Task: estimate the r²SCAN on HSE06 geometries result for N on O's site next to N on O's site in alpha-quartz SiO2 (P3221) (charge -1, spin 1/2, about C1 symmetry, nucleus: O with 2 Si at 1.60 to 1.63 Å, 2.68 Å from the atom with the most spin) (remark: HSE06, which gave the structure, may spread the hole too far; in a test radical the isotropic part was over 25% off the all-electron value).
Answer: isotropic ¹⁷O HFCC -13.4 MHz and ¹⁷O anisotropic hfi parameter (A∥ − a)/2 -4.24 MHz